Calculations on Sc(Ga) in Ga7AlAs8 in F-43m (site 24g of an ordered alloy, 4 As neighbours, ⟨d⟩ = 2.46 Å) with DD-RSH-CAM yield an only stable charge of 0.00 e.
Calculations on Ca(Cd) in Mg3CdTe4 in P-43m (alloy with ordered site occupancies) with HSE06 hybrid DFT yield an only stable charge of 0.00 e.
With HSE06 hybrid DFT, we obtain for vanadium (V, which isn't a vacancy) on Ge's site in alpha-GeSe in Pnma (remark: this method missed its lab check) an only stable charge of 0.00 e.